First-principles data

With r2SCAN, we obtain for an O atom (bonded to 2 In and 1 Ga; 3.10 Å from the defect) at interstitial H (charge +1; as a hydroxyl; nearest metals In at 2.6 Å, Zn at 2.6 Å, In at 2.7 Å, In at 2.8 Å and Ga at 3.2 Å) in amorphous phase of In-Ga-Zn-O with 4:1:1 cation stoichiometry (remark: not checked against measurements; a learned potential made the glass; without the cell's charged background, about 0.2 eV higher per unit of positive charge; with the core hole its sign may differ) an initial-state O 1s binding-energy shift (relative to its element's mean in the defect-free film) of -0.11 eV and an initial-state O 1s binding-energy shift (relative to the same atom without the defect) of 0.04 eV. With rev-vdW-DF2, we obtain for BOC(CF3)(CHC(CF3)(O)) on Cu(111) a net Bader charge on the adsorbate of -0.33 e, a work function change on adsorption (one adsorbate per 1.41 nm²) of -0.07 eV and a highest harmonic wavenumber of the adsorbate of 3123 cm-1. Calculations on the WF6* + Si* -> WF5* + SiF* step on the Si-terminated tetragonal WSi2(112) slab with rev-vdW-DF2 (remark: this method missed its lab check; DFT didn't follow the whole path) yield an activation barrier from the separately adsorbed reactants of 1.01 eV. With RPBE ΔSCF on r2SCAN+rVV10 geometries, we obtain for a surface Ru atom (bonded to 6 Al and 4 Ru, and to Cl and Al of the adsorbate; 0.1 Å above the adsorbate-free surface's top heavy atom) beside intact adsorbed AlMe2Cl on bare RuAl(110) (coverage 1.00 per nm²) (remark: its lab check passed, but had no case like this; its calibration, in a metal, may not carry over; at best metastable, as a reacted form is lower) a core-level Ru 3d5/2 binding energy (from the Fermi level, calibrated to one measured line) of 278.81 eV. Calculations on the etch reaction CuCl2(s) + PMe3(g) → CuCl2(PMe3)(g) of CuCl2 (bulk) (C2/m) with r2SCAN+rVV10 yield an overall reaction energy per atom removed of 0.05 eV. With RPBE//rev-vdW-DF2, we obtain for the reaction CH3CH(CH3)NCHCH3* → CH3CH(CH3)NCCH3* + H* on Si-terminated CoSi2(111) (remark: not checked against measurements) a reaction energy (each species adsorbed separately) of -0.55 eV. Calculations on the reaction Ti(N(CH3)2)Cl2* → TiCl2* + N(CH3)2* on N/Ti-terminated TiN(100) with rev-vdW-DF2 (remark: this method puts whole depositions too far uphill) yield a reaction energy (each species adsorbed separately) of 0.99 eV. With optB88-vdW//rev-vdW-DF2, we obtain for the gas-to-solid reaction forming one PtSi(s) from Pt(PF3)4(g) and 1/2 Si2H6(g), with 4 PF3(g) and 3/2 H2(g) as by-products (remark: this method missed its lab check, putting depositions too far uphill) an electronic reaction energy of 0.19 eV, a reaction free energy with each gas at 1 bar (200 °C) of -2.85 eV, a reaction free energy with each gas at 1 bar (300 °C) of -3.42 eV and a reaction free energy with each gas at 1 bar (400 °C) of -3.98 eV. Calculations on pyridine adsorbed on amorphous Ta2O5 with 4.7 OH per nm² (1.27 nm² cell) with rev-vdW-DF2//r2SCAN+rVV10 (remark: not checked against measurements; one patch of a glass that a learned potential made; the slab has a lower form) yield a molecular adsorption energy (negative if bound) of -1.31 eV. Calculations on a vacant O site adjacent to C replacing O (Va_O–C_O) in β-gallium(III) oxide (charge -2, on the O site with 3 Ga at 1.84 to 1.94 Å and the O site with 4 Ga at 1.87 to 2.07 Å, atom: Ga with 4 O at 1.92 to 2.28 Å and 1 C at 1.93 Å, 1.9 Å from the defect) with r2SCAN ΔSCF (remark: such values missed their lab check, which had only other elements) yield a core-level Ga 2p binding-energy shift (relative to the same site in the perfect crystal) of -1.36 eV, a core-level Ga 2p binding-energy shift (relative to the mean over Ga's sites in the perfect crystal) of -1.40 eV, an initial-state part of the Ga 2p shift (relative to the same site in the perfect crystal) of -0.92 eV and a final-state (screening) part of the Ga 2p shift (relative to the same site in the perfect crystal) of -0.44 eV. Calculations on an O atom (neighbours Ga at 1.86 Å (which has 3 O), Ga at 1.87 Å (4 O), Ga at 1.88 Å (4 O); 3.07 Å from the defect) at an O vacancy (charge +1; the missing O was bonded to 2 Ga and 1 Zn; nearest metals Ga at 1.6 Å, Zn at 1.9 Å, Ga at 2.5 Å, Ga at 3.0 Å and In at 3.5 Å) in amorphous phase of In-Ga-Zn-O with 1:3:2 cation stoichiometry with LAK on r2SCAN geometries (remark: a learned potential made the glass; it may ionize in a larger cell; this form is never the stable one in HSE06) yield a net s spin on the atom (in its PAW sphere) of 0.008 electrons and a net p spin on the atom (in its PAW sphere) of 0.041 electrons. With TASK, we obtain for an N dangling bond (backed by two Al and one Ga) near the interface of Si3N4 on the polar faces of Al0.25Ga0.75N (in the Al0.25Ga0.75N, 1.0 Å away from interface 2 with Si3N4, nitrogen face (000-1)) (remark: one site in one model; shallow levels aren't counted) a stable charge with the Fermi level at the VBM of Al0.25Ga0.75N of 0.00 e and a stable charge with the Fermi level at the CBM of Al0.25Ga0.75N of -1 e. With optB88-vdW//r2SCAN+rVV10, we obtain for the reaction NH2* + FC6H4NH2 → C6H5FN* + NH3 on amorphous Si3N4 with 4.3 NH2 and 4.3 NH per nm² (1.16 nm² cell) (remark: r2SCAN+rVV10 missed its lab check on barriers; its edge-sharing tetrahedra may be unusually reactive; one patch of a glass that a learned potential made; the slab has a lower form) a transition-state energy (relative to the separated reactants) of 0.75 eV. Calculations on an interstitial H defect in the near-interface region of a HfO2/SiO2/Si0.75Ge0.25(001) stack with the Si0.75Ge0.25 strained to match Si (1.6 Å into the amorphous SiO2 from interface 4, the lower (001) face of Si0.75Ge0.25 against SiO2, bonded to 1 O at charge +1, bonded to 1 Si at charge -1, Fermi level at the VBM of Si0.75Ge0.25, against H2 molecules) with HSE06 (remark: one site in one model; not checked against measurements) yield a formation energy (charge +1) of 0.91 eV. Calculations on a free pair of neutral chlorine and argon atoms (lowest state found, E(AB) − E(A) − E(B)) with scalar-relativistic Hartree-Fock (remark: not checked against measurements) yield an interaction energy (0.45 Å apart) of 989.4 eV, an interaction energy (0.5 Å apart) of 747.2 eV, an interaction energy (0.6 Å apart) of 460.0 eV, an interaction energy (0.7 Å apart) of 305.0 eV, an interaction energy (0.8 Å apart) of 208.4 eV and an interaction energy (0.9 Å apart) of 138.1 eV. With r2SCAN+rVV10, we obtain for the band of the O-H stretch of OH bonded to two Zr (the higher in wavenumber of 2 such; one mode per cell) at the reacting site after the step O-H* + MoO2Cl2 → O-MoO2Cl* + HCl on hydroxylated m-ZrO2(-111) with 4.5 bridging OH/nm² (simulation cell of 1.3 nm²) (remark: such values missed their lab check in r2SCAN+rVV10; the product may have lower forms) a harmonic wavenumber of 3832 cm-1, an anharmonic wavenumber (Morse estimate) of 3646 cm-1 and a harmonic wavenumber with D in place of H of 2790 cm-1. Calculations on Mo at the Rh(111)/β-Si3N4(0001) coincidence interface (solute coverage 1 atom per 1.56 nm², 25:3 coincidence cell, 30° rotation, Si3N4 strained 2% and 2%) with r2SCAN (remark: this method missed its lab check; an idealized interface, with no sites tried inside the Si3N4; the host has moments that may be an artifact; includes a transfer of charge that parted faces wouldn't have) yield a Rice-Wang change in the work of separation per solute atom (negative if embrittling) (solute on the Si3N4 fracture surface) of 2.21 eV and a change in the work of separation per area (solute on the Si3N4 fracture surface) of 0.23 J/m². With r2SCAN ΔSCF on r2SCAN+rVV10 geometries, we obtain for a C atom (in C6H16NSi; bonded to 3 H and Si; one of 2 alike) of the adsorbed product of the step O-H* + SiMe3(NEt2) → O-SiMe2(NEt2)* + CH4 on amorphous SiO2 with 4.1 OH per nm² (coverage 0.69 per nm²) (remark: its lab check passed, but had no case like this; one small patch, and a learned potential made the glass; the surface is metastable, as it has a lower form; the product may have lower forms) a core-level C 1s binding energy (from the vacuum level of the adsorbate-free surface, calibrated to one measured line) of 289.76 eV. Calculations on the etch step (*Si)SiF3 → *SiF + SiF2(g) (SiF2 leaving; once the site has reacted with 2 F2) on Si0.5Ge0.5(100)-(2×1), with one F on each dimer atom (at the Si that starts bonded to F at 1.56, F at 1.58, F at 1.59 and Si at 2.34 Å, whose 1.59 Å bond breaks, whose 2.34 Å bond breaks, 1.22 nm² cell) with r2SCAN+rVV10 (remark: may include the relief of strain in an etched pit; one random arrangement of the alloy) yield a change in the cell's outward dipole (after the step, with any gaseous product gone, from the surface before the step) of -0.01 e Å. With transition-state theory on optB88-vdW//r2SCAN+rVV10, we obtain for the reaction CoCp2 → Co(C5H5)* + C5H5* (CoCp2 = bis(cyclopentadienyl)cobalt) on bare (0001) face of ruthenium (10 Pa gas pressure, 1.01 nm² cell) (remark: r2SCAN+rVV10 missed its lab check on sticking probabilities; a higher saddle may lie on the way; an unconfirmed saddle; with estimated vibrations) a log10 of the rate constant of the reaction from the adsorbed state in s⁻¹ (250 °C) of 6.4. Calculations on SiGe (F-43m) with N on 3.12% of the Ge sites (7.3×10²⁰ cm⁻³) (ordered alloy, periodic array of neutral dopants, at the undoped r2SCAN lattice, site symmetry 3m, no spin-orbit coupling) with r2SCAN (remark: not checked against measurements) yield a shift of the valence band edge on doping (aligned at the host's cores) of -0.059 eV, a spectral weight kept by the valence band edge of 86 %, a share of the valence band edge on N of 1.7 % and a spin splitting of the valence band edge (minority minus majority) of -0.015 eV. Calculations on the Ru monomer on W(110) with a quarter of the first-layer atoms replaced by Al with r2SCAN+rVV10 (remark: the added element's arrangement is assumed) yield a distance to the nearest W atom (at the easiest hop's saddle) of 2.26 Å, a height above the clean surface's outermost atom (at the easiest hop's saddle) of 1.57 Å, a Bader charge (at the easiest hop's saddle) of -0.95 e and a magnitude of its Hirshfeld spin moment (at the easiest hop's saddle) of 0.54 μB. With rev-vdW-DF2, we obtain for the reaction Ti(CH3CH(CH2)CH3)CpCl2* → TiCpCl2* + CH3CH(CH2)CH3* on Al-terminated Al3Ti(110) (remark: the saddle is mainly another motion than the bond's breaking) a Ti-C distance in the transition state (breaking bond) of 4.04 Å, a magnitude of the transition state's imaginary frequency (rigid slab) of 66 cm-1, a net Bader charge on the adsorbate in the transition state of -1.98 e and a zero-point correction to the forward barrier of -0.04 eV. With HSE06-D3(BJ)//r2SCAN+rVV10, we obtain for the etch step *OH + *OH → *O + H2O(g) (H2O forming from OH and a neighbouring OH; once the site has reacted with 2 HF) on adsorbate-free amorphous HfO2 (cell area 1.19 nm²) (remark: not checked against measurements; one patch of a glass that a learned potential made; other bonds change too; the initial surface may have a lower form) a reaction energy (to the separated products, at the best site found) of 1.03 eV.